Simulation summary

crystal, symmetry, system, theory, remark, result
orthorhombic Pt₄ScMgSi₂, Amm2, "neutral magnesium on the silicon site (MgSi) (9-fold site), 24-atom cell", hybrid DFT (HSE06), -, density of states N(E) averaged over approximately E_F ± 0.4 eV 0.270 states/eV per atom
trigonal ZnMn₂O₆, P3̄1m, -, hybrid DFT (HSE06), -, density of states N(E) averaged over approximately E_F ± 0.4 eV 0.176 states/eV per atom; spin polarisation near the Fermi level 100 %; largest single-site spin moment (m_max) 2.682 μ_B
tetragonal In₈AuLa₂, P4/mmm, "substitutional strontium on the lanthanum site (SrLa), 1 in 8", hybrid DFT (HSE06), -, density of states N(E) averaged over approximately E_F ± 0.4 eV 0.366 states/eV per atom
hexagonal ordered Hf₀.₅Ti₁.₅C, P6₃/mmc, -, DFT (r2SCAN), -, density of states N(E) averaged over approximately E_F ± 0.4 eV 0.581 states/eV per atom
Y3MoC3, Cmcm, -, DFT (PBEsol), -, density of states N(E) averaged over approximately E_F ± 0.4 eV 0.428 states/eV per atom; G_H 65.90 GPa; E_Hill 167.2 GPa; ν (Hill average) 0.269
trigonal Sc₃GeS₂, P3̄m1, "substitutional tantalum on the scandium site (TaSc) (next to 6 S), 8.33% Ta", hybrid DFT (HSE06), -, density of states N(E) averaged over approximately E_F ± 0.4 eV 0.224 states/eV per atom
CaYPd5Si2, P4/mmm, "neutral Si vacancy, 36-atom cell", r²SCAN+rVV10, -, density of states N(E) averaged over approximately E_F ± 0.4 eV 0.430 states/eV per atom
tetragonal ordered YNi₂Ge₁.₅Si₀.₅, P4̄m2, "neutral missing nickel atom (VNi) (site 1 of 3), 30-atom cell", DFT (r2SCAN), -, density of states N(E) averaged over approximately E_F ± 0.4 eV 0.491 states/eV per atom
tetragonal Pt₂BaAs₂, I4/mmm, "neutral missing barium atom (VBa), 25-atom cell", DFT (r2SCAN), -, density of states N(E) averaged over approximately E_F ± 0.4 eV 0.373 states/eV per atom
orthorhombic Ru₅La₂Si₄, Fmmm, -, r²SCAN+SOC, -, density of states N(E) averaged over approximately E_F ± 0.4 eV 0.317 states/eV per atom
Ag5Cu2Al7, P-6m2, -, DFT (LDA), doubtful: the cell isn't fully relaxed, density of states N(E) averaged over approximately E_F ± 0.4 eV 0.388 states/eV per atom
Ir3Ni7, C2/m, -, HSEsol, -, density of states N(E) averaged over approximately E_F ± 0.4 eV 0.902 states/eV per atom